DFT results

According to r2SCAN, trigonal CaZn2P2 (P-3m1) has a modulus of rigidity (G) of 50 GPa and a Young modulus of 123 GPa.

At the r²SCAN+rVV10 level, orthorhombic Sr4(CN2)N2 (Pnma) shows a modulus of rigidity (G) of 22 GPa and a Young modulus of 58 GPa.

According to r2SCAN, hexagonal W2Be3Si (P63/mmc) has a modulus of rigidity (G) of 171 GPa and a Young modulus of 415 GPa.

At the r2SCAN level, SrPbAl4O2(BO3)4 (P-1) shows a modulus of rigidity (G) of 31 GPa and a Young modulus of 78 GPa.

At the r2SCAN level, orthorhombic RbBaSbO4 (Pnma) shows a modulus of rigidity (G) of 13 GPa and a Young modulus of 35 GPa.

At the r2SCAN level, orthorhombic indium orthovanadate shows a modulus of rigidity (G) of 45 GPa and a Young modulus of 116 GPa.

According to r2SCAN, Ni2Cu5Sn4Sb4 (P-3m1) has a modulus of rigidity (G) of 32 GPa and a Young modulus of 85 GPa.

At the r2SCAN level, orthorhombic BaLa3Ga4 (Pmmn) shows a modulus of rigidity (G) of 18 GPa and a Young modulus of 44 GPa.

At the r2SCAN level, monoclinic aluminium tetraoxycarbide (Al4CO4) (Cc) shows a modulus of rigidity (G) of 77 GPa and a Young modulus of 194 GPa.

According to r²SCAN+rVV10, tetragonal Ca2YO3 (I4/mmm) has a modulus of rigidity (G) of 90 GPa and a Young modulus of 222 GPa.

At the r2SCAN level, tetragonal AgZn6Al17O32 (P-42m) shows a modulus of rigidity (G) of 103 GPa and a Young modulus of 265 GPa.

At the r2SCAN level, monoclinic GaZr4P2Se4 (P2/m) shows a modulus of rigidity (G) of 35 GPa and a Young modulus of 81 GPa.

At the r²SCAN+U level, cubic Cs2LiCeF6 (Fm-3m) shows a modulus of rigidity (G) of 13 GPa and a Young modulus of 34 GPa.

At the r2SCAN level, monoclinic LiCuCdGeS4 (Pc) shows a modulus of rigidity (G) of 24 GPa and a Young modulus of 62 GPa.

According to r²SCAN+rVV10, alpha-InCl (P213) has a modulus of rigidity (G) of 6 GPa and a Young modulus of 16 GPa.

At the r2SCAN level, orthorhombic SrPoO3 (Pna21) shows a modulus of rigidity (G) of 26 GPa and a Young modulus of 67 GPa.